First-principles data

tetragonal Zn5AgSi in P4/mmm, No. 123 by r²SCAN -> density of states within about 0.2 eV of the Fermi level 0.220 states/eV per atom
trigonal CoPt2Si6 in P-3m1, No. 164 by TM -> density of states within about 0.2 eV of the Fermi level 0.175 states/eV per atom
tetragonal Ta2Au in I4/mcm, No. 140 by LDA -> density of states within about 0.2 eV of the Fermi level 0.746 states/eV per atom
ZrAgCu4 in F-43m by HSE -> calculated band gap 0.00 eV
orthorhombic Ag8InSn3 in Imm2, No. 44 by SevenNet-0 (machine-learned potential) -> volume 20.3 Å³ per atom
PbFe2S4 in I4/m by MS-PBEl -> calculated smallest direct gap 1.167 eV
rhombohedral CaPd2Sn in R-3m, No. 166 by r²SCAN+rVV10 -> volume 20.5 Å³ per atom
tetragonal Ba4Hg in I4/m, No. 87, at the lattice parameters of Ba4Zn by GGA-PBEsol -> density of states within about 0.2 eV of the Fermi level 1.207 states/eV per atom